crystal  system  functional  remark  result
isolated system of one neutral lithium atom and one neutral mercury atom  for the lowest-energy unrestricted determinant found  scalar-relativistic Hartree-Fock  unlike r2SCAN's  net number of unpaired spins (0.35 Å apart) 3; net number of unpaired spins (0.4 Å apart) 3; net number of unpaired spins (0.6 Å apart) 3; net number of unpaired spins (0.7 Å apart) 3; net number of unpaired spins (0.8 Å apart) 3
an O vacancy in amorphous In-Ga-Zn oxide (In:Ga:Zn = 2:1:3)  162-atom sample no. 1  HISS + transition-state theory with r²SCAN prefactors  a learned potential made the glass; not checked against measurements; corrected for the glass's own relaxation  log10 of the defect's diffusivity in cm²/s (charge +2, at 100 °C) -25.9; log10 of the defect's diffusivity in cm²/s (charge +2, at 200 °C) -20.7; log10 of the defect's diffusivity in cm²/s (charge +2, at 300 °C) -17.3; log10 of the defect's diffusivity in cm²/s (charge +2, at 400 °C) -15.0
the gas-phase dissociative ionization e⁻ + HfCp2 → HfCp⁺ + Cp + 2 e⁻  -  B2GP-PLYP-D3(BJ)//ωB97X-D3(BJ)  not checked against measurements; a ground state's spin is unsure  thermochemical threshold energy at 0 K 10.71 eV
thermal ALD of RhAl on Al/Rh-terminated RhAl(110) from RhCp(CO)2, then Al(CH3)2Cl, then H2  doses: 10 Pa for 2 s then 100 Pa for 10 s then 100 Pa for 10 s, with 5 s purges  a mean-field microkinetic model on RPBE//rev-vdW-DF2 (worse than guessing on published processes)  this model missed its lab check; the model has no sink for the precursor's carbon, so any that stays limits growth; no sign that the precursor is stable  highest temperature of the ALD window (scanned from 50 to 400 °C) 400 °C